Simulation summary

Within DFT-PBEsol, a neutral C monovacancy (V<sub>C</sub>) (4-fold site) in ZrSiC<sub>2</sub> in P3m1, #156 (36-atom cell) (remark: doubtful) is found to have a net spin moment of the cell of 0.442 μB and a largest spin moment on one atom of 0.029 μB.
Within DFT-r2SCAN, a neutral Sn monovacancy (V<sub>Sn</sub>) (6-fold site) in SnZnMgO<sub>4</sub> in Cm, #8 (28-atom cell) is found to have a net spin moment of the cell of 4 μB and a largest spin moment on one atom of 0.734 μB.